{"formula": "gold sulfide AuS", "sg": "Fm-3m, #225", "xc": "rev-vdW-DF2", "ΔH_f [eV atom⁻¹]": 0.1}
{"formula": "Sc3IrCuNiAl3", "sg": "P-62m", "xc": "PET-OMat-S (machine-learned potential)", "wavenumber of the lowest-lying optical phonon at the Brillouin zone centre (negative if imaginary) [cm⁻¹]": 79.00}
{"formula": "CaBeAsH", "sg": "P3m1, #156", "case": "in the unit cell of CaBePH", "xc": "r2SCAN", "elastic Debye temperature θ_D [K]": 575.0}
{"formula": "Ba6NiAu", "sg": "P-31c", "xc": "PET-OMat-S (machine-learned potential)", "Voigt–Reuss–Hill shear modulus [GPa]": 6.82, "E_VRH [GPa]": 17.01, "elastic stiffness c11 [GPa]": 20.31, "elastic stiffness c12 [GPa]": 7.56, "elastic stiffness c13 [GPa]": 5.73, "elastic stiffness c33 [GPa]": 22.41}
{"formula": "As3SeS2Cl3", "sg": "P1", "case": "P1 order with 53% unlike pairs", "xc": "rVV10", "average volume per atom [Å^3/atom]": 25}
{"formula": "ordered Ge0.5Sn0.5O2", "sg": "C2, #5", "xc": "HSE06", "computed minimum vertical band gap [eV]": 4.311}
{"formula": "tin platinum oxide SnPt2O6", "sg": "C2/m, #12", "case": "applied [001]–[010] shear of +1.5%", "xc": "HSE06+D3", "mean NN distance [angstrom]": 2.017, "d_min(O–first shell) [angstrom]": 2.009, "d_max from O to its first coordination shell [angstrom]": 2.098}
{"formula": "Zr2SOH2Br2", "sg": "Pm", "xc": "r²SCAN+D3(BJ)", "unit-cell parameter a [angstrom]": 5.985, "unit-cell parameter b [angstrom]": 3.465, "unit cell dimension c [angstrom]": 6.860, "mass density [g/cm^3]": 4.754, "mean NN distance [angstrom]": 2.251, "conventional unit cell angle β [°]": 105.5}
{"formula": "BaSbTe2F", "sg": "P2_1/c, #14", "xc": "r²SCAN+D3(BJ)-ATM", "ΔH_f [eV atom⁻¹]": -1.7}
{"formula": "Mg2HgS2Te", "sg": "Cm", "xc": "TASK", "conduction-band effective mass [m_e]": 0.33}
{"formula": "lanthanum zirconium nitride LaZrN2", "sg": "R-3m, #166", "case": "(0001) biaxial strain, ε = +1.5%", "xc": "SG4", "density of states N(E) averaged over approximately E_F ± 0.2 eV [states/eV per atom]": 0.263, "mean Fermi speed [10⁵ m/s]": 7.537, "total energy per atom referenced to zero strain [meV per atom]": 6.013, "average in-plane normal stress (+ tensile, − compressive) [GPa]": 4.620}
{"formula": "WPd2NiGe2", "sg": "P-4m2", "case": "at 12 GPa", "xc": "SevenNet-l3i5 (machine-learned potential)", "average volume per atom [Å^3/atom]": 14}
{"formula": "ordered Hg0.25Zn0.75S", "sg": "R3m, #160", "xc": "PBEsol", "elastic Debye temperature θ_D [K]": 279.1}
{"formula": "intermetallic W7Rh6", "sg": "R-3m, #166", "xc": "PBEsol", "ΔH_f [eV atom⁻¹]": 0.0}
{"formula": "intermetallic La12Sn3Al", "sg": "P4/mmm, #123", "xc": "PET-OMat-S (machine-learned potential)", "average volume per atom [Å^3/atom]": 32}
{"formula": "FeV2Si2", "sg": "P4/mbm", "xc": "r2SCAN", "remark": "doubtful", "ΔH_f [eV atom⁻¹]": -0.4}